Computed values

amorphous InGaZnO₄ with 6.9 OH groups/nm², surface Ga atom (bonded to H and 3 O; 0.9 Å below the adsorbate-free surface's top heavy atom) beside reacted trisilylamine (split into H8NSi3 (on O) and H (on Ga)), areal coverage of 0.86 per square nanometer by r2SCAN ΔSCF on r2SCAN+rVV10 geometries (remark: its lab check passed, but had no case like this; one small patch, and a learned potential made the glass; the surface is metastable, as it has a lower form; its calibration, in a metal, may not carry over; other products may be lower) => Ga 2p3/2 XPS binding energy referred to the vacuum level of the surface before adsorption and calibrated to a single measured peak 1121.96 eV
fluorinated β-Ga2O3(010), with 2.9 terminal F and 8.7 bridging F per nm² by HSE06 ΔSCF on r2SCAN+rVV10 geometries (remark: its lab check passed, but had no case like this; the surface is metastable, as it has a lower form; its calibration, in a metal, may not carry over) => gallium 2p3/2 ionisation energy (interior line, approx. 5 Å below the surface, relative to vacuum, calibrated against a single measured line) 1124.79 eV
bare GaN (101̄0) substrate, surface Ga atom (bonded to 3 N, and to O of the adsorbate; level with the adsorbate-free surface's top heavy atom; Ga-N 1.85 to 1.96 Å, Ga-adsorbate O 1.90 Å) beside reacted acetylacetone (enol) (split into C5H7O2 (on Ga) and H (on N)), areal coverage of 1.01 per square nanometer by HSE06 ΔSCF on r2SCAN+rVV10 geometries (remark: its lab check passed, but had no case like this; its calibration, in a metal, may not carry over; other products may be lower) => Ga 2p3/2 XPS binding energy referred to the vacuum level of the surface before adsorption and calibrated to a single measured peak 1121.70 eV
bare GaAs (110) substrate, surface Ga atom (bonded to 3 As, and to Cl of the adsorbate; 0.3 Å below the adsorbate-free surface's top heavy atom) beside the adsorbed product of the step MoO2Cl2 → MoO2Cl* + Cl*, areal coverage of 0.74 per square nanometer by PBEsol ΔSCF on r2SCAN+rVV10 geometries (remark: its lab check passed, but had no case like this; its calibration, in a metal, may not carry over; the product may have lower forms) => Ga 2p3/2 XPS binding energy referred to the vacuum level of the surface before adsorption and calibrated to a single measured peak 1121.86 eV